| Formula | Space group | System | Method | Remark | Result |
|---|---|---|---|---|---|
| β-gallium oxide | C2/m | Al-Mg pair (Al_Ga–Mg_Ga), charge +1, spin 1, on the Ga site with 6 O at a mean 2.00 Å and the Ga site with 6 O at a mean 2.00 Å, about C1 symmetry, nucleus: Ga with 6 O at 1.93 to 2.11 Å, 2.11 Å from the atom with the most spin | r2SCAN on HSE06 geometries | - | ⁶⁹Ga quadrupole coupling constant 17.8 MHz; N↑ − N↓ in the atom's Voronoi cell -0.007 electrons |
| bare (110)-oriented Mo | - | band of the bend of CH bonded to two C and Mo (the 6th highest in wavenumber of 6 such; 2 modes per cell) at the reacting site after the step aniline → NHPh* + H* (aniline dissociates at a bond to H), 1.1 nm² supercell | r2SCAN+rVV10 | the product may have lower forms | share of the assigned vibration in the band 77 % |
| one B atom on suspended single-layer hexagonal BN containing a one-ring (six-atom) vacancy with 6 edge atoms each passivated by a single H | - | in the landing configuration | r2SCAN+rVV10 | - | frozen-sheet ν̃_harm of the highest guest mode 644 1/cm; 2nd highest guest harmonic frequency in the rigid-sheet approximation 452 1/cm; 3rd highest harmonic normal-mode frequency of the guest with all host atoms frozen 230 1/cm |
| SiO2 on Si0.75Ge0.25(001) strained to Si | - | Si dangling bond (backed by two Si and one Ge, a centre of the Pb family) near the interface, 0.9 Å into the Si0.75Ge0.25 from interface 1, total charge 0, reaction: Si-H + H2S → Si-SH + H2 | HSE06 hybrid DFT | one path at one site in one model; the products have a lower arrangement; not checked against measurements | final-state energy EFS measured from the neutral passivated site and gas-phase H2S at infinite separation 1.11 eV |
| the intermediate in the aqueous cleavage of the Si-Ge bond of Si(OH)-Ge at a corner of a ten-atom cage cut from silicon and capped with H, as on a (111) face, with Si elsewhere (a cluster model of SiGe) by water | - | 3 further explicit waters, in pure water, direct path with no adduct; at this point: with the bond broken and a new group on the center | ωB97M-V/SMD//B3LYP-D4 | - | Si-Ge WBO (bond to leaving group) 0.20; IAO net charge q(Si) of the central atom 1.00 e; net atomic charge of the leaving Ge from IAO population analysis -0.37 e |
| amorphous Ga-Zn oxide (Ga:Zn = 1:2) | - | Zn atom (bonded to 3 O and 1 H; to 4 O without the defect; 1.89 Å from the defect) at an O vacancy holding one H (charge -1; as H on metal; the missing O was bonded to 2 Ga and 1 Zn; nearest metals Zn at 1.8 Å, Ga at 1.9 Å, Ga at 2.1 Å, Zn at 2.7 Å and Ga at 3.4 Å) | r2SCAN meta-GGA | such values missed their lab check; a learned potential made the glass; metals trap two of the electrons, and in HSE06 such forms are almost never as stable as charge +1 | ⁶⁷Zn quadrupole coupling C_Q (eQV_zz/h) 39.5 MHz; quadrupole asymmetry parameter η 0.12 |
| reaction Ni(iPr-amd)2* → Ni(CH3CH(CH3)NC(CH3)NC(CH3)CH3)(iPr-amd)* + H* on Al/Ni-terminated NiAl(110) precovered with 0.6 iPr-amd per nm² | - | 1.64 nm² cell, iPr-amd: N,N'-diisopropylacetamidinate | rev-vdW-DF2 | this method missed its lab check on clean surfaces' barriers; the layer rearranges into a higher form than its reference, and a lower one may exist | forward activation barrier from the adsorbed reactant 1.35 eV |
| amorphous Si3N4 with surface NH2 (4.3 nm⁻²) and NH (4.3 nm⁻²) | - | band of the N-H stretch of NH bonded to two Si (one mode per cell) at the reacting site before the step N-H* + SiMe3(NMe2) → N-SiMe3* + HNMe2, 1.2 nm² supercell | r2SCAN+rVV10 | one small patch, and a learned potential made the glass | average length of the stretching bonds 1.010 angstrom; interatomic force constant along the bond axis, from the Cartesian Hessian 42.4 eV/Å² |
| diamond cubic silicon | Fd-3m | Bi-Pt pair (Bi_Si–Pt_Si), ground-state structure at each charge state q | DD-r2SCAN | the spin is unsure | minimum principal component of the elastic dipole tensor, charge state +1, Fermi level at the valence band maximum (positive for expansion) 3.1 eV; median eigenvalue of Pij for q = +1 and EF = Ev (positive = lattice expansion) 3.1 eV; largest elastic dipole eigenvalue at charge +1, Fermi energy at the valence-band maximum (positive if the lattice expands) 20.2 eV |
| amorphous In-Ga oxide (In:Ga = 1:5) | - | O atom (bonded to 3 Ga; 2.43 Å from the defect) at an O vacancy holding one H (charge -1; as H on metal; the missing O was bonded to 1 In and 2 Ga; nearest metals Ga at 1.7 Å, In at 1.8 Å, Ga at 2.2 Å, Ga at 3.2 Å and Ga at 3.3 Å) | r2SCAN meta-GGA | not checked against measurements; a learned potential made the glass; metals trap two of the electrons, and in HSE06 such forms are almost never as stable as charge +1; without the cell's charged background, about 0.2 eV higher per unit of positive charge; with the core hole its sign may differ | O 1s binding energy shift in the initial-state approximation, relative to the O mean in the pristine film -0.01 eV; initial-state oxygen 1s core-electron binding energy minus that of the same atom without the defect -0.17 eV |
| diffusion of the pair of substitutional Cu and a vacancy on Ru sites along the Σ3 (111)[1-10] symmetric tilt grain boundary in CsCl-type RuAl | - | - | r2SCAN meta-GGA | not checked against measurements | migration energy along [1-10] 2.63 eV; migration energy along [11-2] 2.63 eV; excess migration barrier over bulk for the easiest direction 0.36 eV; migration barrier in the easiest direction minus the bulk's, plus the segregation energy -0.50 eV |
| 4H-SiC | P63mc | Sc on Si's site next to interstitial C, 4H polytype, charge 0, Cs symmetry, local vibrational mode: the only one, mainly a stretch of C-C | r2SCAN meta-GGA | - | kinetic energy distribution (KED) fraction for the C atom in the defect 0.54; squared amplitude of the mode's normalized mass-weighted eigenvector on one C atom 1.30 Å from the defect's C 0.46; angle between the c axis and the displacement of the defect C atom 89 degrees |
| LaF3(0001) slab | - | reaction La* + 3 F* + PEt3(g) → La vacancy + LaF3(PEt3)(g) at a top La atom (originally bonded to 9 F), surface unit cell of 1.33 nm² | RPBE//r2SCAN+rVV10 | not checked against measurements | ΔE_overall per atom removed 2.34 eV |
| amorphous Si:H at 10 at.% H concentration (cell composition H12Si108) | - | reaction Si-H + CH3OH → Si-OCH3 + H2 of one molecule with one Si-H bond, avg. over 3 typical bond sites | r2SCAN+rVV10 | this method missed its lab check on reaction energies; a learned potential made the glass; some cells of the glass have a lower form | energy change on reaction (starting from the free gas and the empty glass, by-product lost to the gas phase, negative if energetically favoured) -0.02 eV |
| a-InGaZnO (In:Ga:Zn = 1:4:1) | - | O atom (neighbours Ga at 1.86 Å (which has 4 O), Ga at 1.90 Å (4 O), Ga at 2.03 Å (5 O); 2.52 Å from the defect) at an O vacancy (charge +2; the missing O was bonded to 1 In and 2 Ga; nearest metals Ga at 2.6 Å, In at 2.6 Å, Ga at 2.8 Å, Ga at 3.0 Å and Ga at 3.2 Å) | r2SCAN meta-GGA | not checked against measurements; a learned potential made the glass; without the cell's charged background, about 0.2 eV higher per unit of positive charge; with the core hole its sign may differ | O 1s binding energy shift in the initial-state approximation, relative to the O mean in the pristine film 0.47 eV; initial-state oxygen 1s core-electron binding energy minus that of the same atom without the defect 1.29 eV |
| RuF5 on O-precovered Ru(0001) (9.8 O/nm²) | - | 1.02 nm² surface supercell | r2SCAN+rVV10//rev-vdW-DF2 | the same calculation in rev-vdW-DF2 missed its lab check on clean surfaces; it binds differently on the clean surface | ΔE_ads relative to the clean surface (positive = weaker adsorption) 2.30 eV |
| tetragonal barium titanate | P4mm | Ba-site Bi (Bi_Ba), μi = μi(pure element) for every species | rev-vdW-DF2 with HSE06 band edges | the perfect host is probably unstable at 0 K; not checked against measurements | formation energy with the Fermi level at midgap 3.80 eV; preferred defect charge q with the electron chemical potential at mid-gap 1 e |
| O vacancy near the interface in Hf0.5Zr0.5O2/SiO2/Si(001) | - | 3.6 Å into the amorphous Hf0.5Zr0.5O2 from interface 2, the first interface of SiO2 with Hf0.5Zr0.5O2, at a site bonded to 1 Hf + 3 Zr, Fermi level at the VBM of Si, against O2 molecules | r2SCAN meta-GGA | one site in one model; the defect moves or rebonds away from this site; not converged with the cell's size; a lower structure may be missing; not checked against measurements | E^f (q = +2) 3.72 eV |
| fluorite calcium fluoride | - | Va_Ca-mediated Be_Ca diffusion, path: the lowest for long-range travel, charge -2 | HSE06 hybrid DFT | not checked against measurements | lowest principal value of the migration dipole tensor, P_saddle − ⟨P_ground⟩ with the ground state averaged over its orientations (positive when it dilates the lattice) -3.3 eV; middle principal value of the elastic dipole difference between the transition state and the orientational average of the ground state, positive for expansion 4.9 eV; max. principal value of the migration dipole tensor, transition state minus orientational average of the ground state (> 0 for expansion) 12.4 eV |
| aqueous cleavage of the Si-Ge bond of SiH2-Ge on an edge of a ten-atom cage cut from silicon and capped with H, as on a (100) face, with Si elsewhere (a cluster model of SiGe) by HF | - | associative attack at 1 molar etchant, with 3 more water molecules included explicitly | ωB97M-V/C-PCM//B3LYP-D4 | this method missed its lab check; no saddle was found, so a constrained structure stands in for it | G(TS2) − G(separated reactants) for the Si–Ge bond-breaking step at 25 °C 112.1 kJ/mol |
| H2O2 + SiH2(OH)2 → H2O + SiH(OH)3 (in water) | - | pure water as a continuum only, non-dissociated solutes at 1 mol/L | PBE0-D3(BJ)/SMD//B3LYP-D4 | checked against only a few measurements | ΔrG(25 °C) -442.6 kJ/mol |
| gaseous PO2Br | - | name: bromodioxophosphorus | binary-encounter-Bethe (BEB) theory on G0W0 levels//ωB97X-D3(BJ) | not checked against measurements | total electron ionization cross section at 100 eV 8.98 Å²; total electron ionization cross section at 200 eV 7.35 Å²; total electron ionization cross section at 500 eV 4.42 Å²; total electron ionization cross section at 1000 eV 2.70 Å² |
| amorphous In2O3 | - | O atom (bonded to 4 In; 2.70 Å from the defect) at an O vacancy with one H 2.6 Å away (charge -1; as H on metal; the missing O was bonded to 4 In; the metals nearest to the vacant site are In at 1.8 Å, In at 2.1 Å, In at 2.3 Å, In at 3.0 Å and In at 3.9 Å) | HSE06 on r2SCAN geometries | such values missed their lab check; a learned potential made the glass; it may ionize in a larger cell; metals trap two of the electrons, and in HSE06 such forms are almost never as stable as charge +1; the sign means little, as η is near 1 | ¹⁷O quadrupole coupling C_Q (eQV_zz/h) 2.91 MHz |
| bare IrO2(110) surface | - | etch step *OH + *OH → *O + H2O(g) (H2O forming from OH and a neighbouring OH; once the site has reacted with 2 HCl), surface unit cell of 1.20 nm² | rev-vdW-DF2//r2SCAN+rVV10 | not checked against measurements; the initial surface may have a lower form | E_act 2.50 eV |